Task: estimate the PBEsol result for Mo Σ5 (001) twist GB (bcc) with Ta (areal solute density 1/0.99 nm⁻²) (remark: the same calculation in r2SCAN missed its lab check).
Answer: segregation energy from a substitutional site in bulk Mo (negative if bound) (most stable site) -0.04 eV